Calculated properties

Q: What does r2SCAN+rVV10 give for rucklidgeite (PbBi₂Te₄)?
A: The average electron effective mass is 0.14 m_0.

Q: What does r2SCAN meta-GGA give for the (100) surface of perovskite NaSbO3 (space group Pnma) (5.5 Å film)?
A: The mean nearest-neighbour (NN) spacing is 1.995 angstrom, the height difference between the highest and lowest nuclei in the film is 4.968 angstrom and the minimum distance between any two atoms is 1.857 angstrom.